Simulation summary

Si-O bond-breaking step in wet etching of SiO2 (modeled by the Si(OSiH3)F2-OSiH3 cluster) by liquid water, A-type (associative) path, +1 explicit H2O, neat water
functional: DLPNO-CCSD(T)/CBS//B3LYP-D4 plus ωB97M-V/SMD solvation
remark: this method missed its lab check
free energy of the pre-reaction complex with respect to the isolated reactants at 25 °C: 24.3 kJ mol⁻¹
first transition-state free energy referenced to the reactants at infinite separation (silicon–oxygen bond formation, 25 °C): 43.7 kJ mol⁻¹
Gibbs free energy at 25 °C of adduct intermediate Int1 referenced to the infinitely separated reactants: 41.9 kJ mol⁻¹
Gibbs energy ΔG at 25 °C of transition state 2 (2 hydrogen transfers) referenced to infinitely separated reactants: 84.6 kJ mol⁻¹
free energy of intermediate 2 (an adduct) with respect to the isolated reactants at 25 °C: 53.9 kJ mol⁻¹
free energy of the third transition state (Si-O bond breaking) with respect to the isolated reactants at 25 °C: 54.3 kJ mol⁻¹

AlN, gold on the aluminum site (AuAl), spin magnetic moments of 2 and 1 μB in charge states 0 and -1, respectively
functional: HSE06
remark: such values missed their lab check
energy released on relaxing charge state 0 from the equilibrium geometry of charge state -1 to its own: 0.53 eV
Huang–Rhys factor in charge state 0, starting from the geometry of charge state -1: 13
accepting-mode phonon energy ħΩ for charge state 0, along the 0/-1 configuration coordinate: 28 meV
energy released on relaxing charge state -1 from the equilibrium geometry of charge state 0 to its own: 0.56 eV
Huang–Rhys factor in charge state -1, starting from the geometry of charge state 0: 14
accepting-mode phonon energy ħΩ for charge state -1, along the 0/-1 configuration coordinate: 30 meV

cubic Y2O3 (Ia-3), Cu on Y's site, on the Y site with 6 O neighbours at a mean 2.28 Å, net spin 1 μB at charge +1 and 2 μB at charge 0, in a metastable form at charge 0
functional: HISS
remark: the host also self-traps holes; such values missed their lab check
vertical PL energy, valence band hole captured by the defect at q = 0: 0.09 eV
vertical optical transition energy for hole ionization at q = +1: 2.77 eV

Al(CH3CH(CH2)CH3)(MeCp) adsorbed on Al-terminated D023-ZrAl3(110)
functional: r2SCAN+rVV10//rev-vdW-DF2
remark: the same calculation in rev-vdW-DF2 missed its lab check; some starts fell apart, so it may be short-lived
ΔEf (vs. Al(s), CH4(g), H2(g)): 8.62 eV

AlSb, tantalum on the aluminum site (TaAl), neutral defect with 2 unpaired electrons, concentration 1 × 10²⁰ cm⁻³, T = 300 K, RTA
functional: r2SCAN + T-matrix and Boltzmann transport
remark: this method missed its lab check; leaves out scattering by the defect's spin or reorientation
upper cutoff frequency for 50% of the cumulative phonon thermal conductivity: 1.8 THz
phonon mean free path Λ corresponding to a normalized cumulative thermal conductivity of 50%: 150 nm

vapor-phase SiHCl insertion into a bond of WOF4 producing WO(SiHClF)F3
functional: ωB97X-D3(BJ)
q_Hirshfeld(W) in the product: 0.80 e
q_Hirshfeld(Si) in the product: 0.33 e

zincblende GeSi (F-43m), chromium on the silicon site (CrSi)
functional: r2SCAN with HSE06 band edges
remark: unreliable, as a larger cell changes the relaxation energy greatly; this method missed its lab check on levels
lattice relaxation energy for hole capture by the -1 charge state: 0.13 eV

fluorinated (-111) facet of m-HfO2 carrying 18.3 F per square nanometre, reaction Hf(NMe2)4* → Hf vacancy + Hf(NMe2)4(g) at a top Hf atom (originally bonded to 6 F; already out on the surface, 6.3 Å from its lattice site), for a reconstructed variant of the surface, lateral cell area 1.31 nm²
functional: RPBE//r2SCAN+rVV10
remark: not checked against measurements; includes a rearrangement of the surface; the surface has many rebuilt forms, and lower ones may exist; the surface is metastable, as it has a lower form
energy to desorb the etch product: -0.98 eV

the gas-phase oxidative addition Pt(CH3)2(cod) + N2H4 → Pt(CH3)2(NH2)2(cod), cod: 1,5-cyclooctadiene
functional: ωB97X-D3(BJ)
remark: the path may end in a higher isomer of the product
N–N distance of the broken bond in the product: 4.17 Å
N–N Mayer bond order in the product (cleaved bond): 0.12
distance between the newly bonded Pt and N atoms in the product: 2.09 Å
Mayer bond order of the product's new platinum–nitrogen bond: 0.92
q_Hirshfeld(Pt) in the product: 0.56 e

perovskite SrHfO3 with 1 Ge for Hf in 8 formula units, stress-free, space group R-3
functional: HSE06 on r2SCAN+rVV10 geometries
remark: not checked against measurements; functionals give different space groups
calculated band gap Eg: 5.8 eV

Ru(acac)2(CO)2* → Ru(acac)(CO)2* + acac* (acac = acetylacetonate) on Ru(10-15) with a preadsorbed Si layer of 5.9 per nm², 1.69 nm² cell, acac: acetylacetonate
functional: RPBE//rev-vdW-DF2
remark: the clean surface was searched harder than the layer; DFT didn't follow the whole path; the clean surface's value is doubtful; it binds differently on the clean surface
transition-state energy relative to that on the clean surface, both referenced to the gas phase: 1.29 eV

the reactant complex of the gas-phase ligand exchange YCp3 + Al(CH3)3 → Y(CH3)Cp2 + Al(CH3)2Cp, singlet
functional: ωB97X-D3(BJ)
r(Al–C) for the bond made in the reaction: 2.45 Å
Mayer bond order for the aluminum–carbon bond established in the course of the reaction: 0.28